Calculated properties

α-cristobalite SiO2(101) at a hydroxyl coverage of 4.9 nm⁻² (one OH per silanol Si), reaction O-BMe2* + NH3 → O-BMe(NH2)* + CH4 (co-reactant's ligand exchange; following O-H* + BMe3 → O-BMe2* + CH4; the grafted B is bonded to one O of the surface), 1.63 nm² cell
functional: r²SCAN+rVV10
remark: not checked against measurements
reactant adsorption energy (negative if bound): -0.98 eV
reaction energy from separated reactants to separated products: -1.28 eV
net energy change from isolated reactants to isolated products at the most favorable site examined: -1.41 eV
net energy change for adsorption plus surface reaction, starting from separated reactants and excluding product desorption: -1.47 eV
desorption energy of the gas-phase product: 0.19 eV